Computed values

We ran harmonic transition-state theory on rev-vdW-DF2 on the breakup of surface-bound TaNCl<sub>3</sub> into surface-bound TaCl<sub>3</sub> and N fragments on (10-11)-oriented, N-terminated epsilon-phase TaN (remark: this method missed its lab check on barriers; the saddle is mainly another motion than the bond's breaking) and found that its log10 of the forward rate constant in s⁻¹ (200 °C) is -5.9, its log10 of the forward rate constant in s⁻¹ (300 °C) is -2.7, its log10 of the forward rate constant in s⁻¹ (400 °C) is -0.4 and its log10 of the backward rate constant in s⁻¹ (300 °C, per site at unit coverages) is 5.0.

When cyclo-CCCH(O)CHCHCH_ads at the Mo(321) surface is calculated with rev-vdW-DF2, the net Bader charge on the adsorbate is -2.23 e, the work function change on adsorption (one adsorbate per 1.11 nm²) is -0.37 eV and the highest harmonic wavenumber of the adsorbate is 3053 cm-1.

We ran RPBE on a single Mo adatom on Ga-substituted Co(0001) (Ga in 1/4 of the top layer) (remark: the added element's arrangement is assumed) and found that its distance to the nearest Co atom (at the easiest hop's saddle) is 2.11 Å, its height above the clean surface's outermost atom (at the easiest hop's saddle) is 1.34 Å, its Bader charge (at the easiest hop's saddle) is 0.32 e and its magnitude of its Hirshfeld spin moment (at the easiest hop's saddle) is 1.92 μB.

We ran transition-state theory on r²SCAN+rVV10 on the reaction Ru(tmm)(CO)3 → C7H5O3Ru* + H* (by C-H scission; Ru(tmm)(CO)3 = tricarbonyl(trimethylenemethane)ruthenium) at a full inhibitor layer of acetylacetone (enol) (bound by Hacac → C5H7O2* + ½ H2; 2.5 per nm²) on bare (0001) face of ruthenium (1.57 nm² slab cell, gas phase at 10 Pa) (remark: not checked against measurements; assumes that the H is carried off; with estimated vibrations) and found that its log10 of the net rate per site in s⁻¹, ignoring competing reactions (150 °C) is -15.1, its log10 of the net rate per site in s⁻¹, ignoring competing reactions (250 °C) is -12.5 and its log10 of the net rate per site in s⁻¹, ignoring competing reactions (350 °C) is -10.6.

When gaseous MoCl5(NHMe)⁻ (doublet, anion of: pentachloro(methylamido)molybdenum) is calculated with ωB97X-D3(BJ), the highest Hirshfeld spin population on one Cl atom is 0.07 and the Hirshfeld spin population on the methylamido ligand is -0.08.

We ran r²SCAN on HSE06 geometries on an interstitial F atom neighboring an Al-for-Ga substitution in InGaZnO<sub>4</sub> (IGZO) (P2/m, #10) (Ga and Zn ordered in rows, charge 0, spin 1/2, about C1 symmetry, nucleus: Zn with 5 O at 1.96 to 2.20 Å, 2.2 Å from the atom with the most spin) (remark: the isotropic part lacks core polarization) and found that its isotropic ⁶⁷Zn hyperfine coupling a is -20.0 MHz and its axial ⁶⁷Zn hyperfine coupling b (A∥ = a + 2b) is 1.82 MHz.

We ran r²SCAN+rVV10 on a surface Sn atom (bonded to 5 O; 1.6 Å below the surface's top heavy atom; one of 6 alike) of bare rutile-phase SnO<sub>2</sub> (110) substrate and found that its shortest bond length Sn-O is 1.98 Å and its longest bond length Sn-O is 2.05 Å.

We ran HSE06 + Boltzmann transport with a constant relaxation time on ReY<sub>3</sub>B<sub>7</sub> (Cmcm, #63) (r2SCAN-optimized geometry with lattice parameters a < c < b) (remark: the same calculation in r2SCAN missed its lab check on Hall coefficients for a constant mean free path; the mean Hall coefficient's sign depends on the scattering that is assumed) and found that its ordinary weak-field Hall coefficient at 295 K (negative if electron-like) (field along a) is 8.27 ×10⁻¹⁰ m³/C, its ordinary weak-field Hall coefficient at 295 K (negative if electron-like) (field along b) is 7.85 ×10⁻¹⁰ m³/C, its ordinary weak-field Hall coefficient at 295 K (negative if electron-like) (field along c) is 17.8 ×10⁻¹⁰ m³/C and its ordinary weak-field Hall coefficient at 295 K (negative if electron-like) (averaged over directions) is 11.3 ×10⁻¹⁰ m³/C.